Simulation summary

At the DFT-PBEsol level, antimony replacing lead in tetragonal cesium lead chromium chloride Cs2PbCrCl6 (No. 87) (1 out of 4) shows a substitution energy E_sub of 1.65 eV.
According to DFT-r2SCAN, monoclinic magnesium zinc tungsten nitride Mg3ZnW4N8 (No. 12) has a cell volume per atom of 9.8 Å³/atom.
At the DFT-PBEsol level, S substituting for C in V3C (Cmcm) (1 in 6) shows a substitution energy E_sub of -0.82 eV.
At the DFT-r2SCAN level, Zr4AlGe7 (C2) shows a DOS within ~0.4 eV of EF of 0.217 states/eV per atom.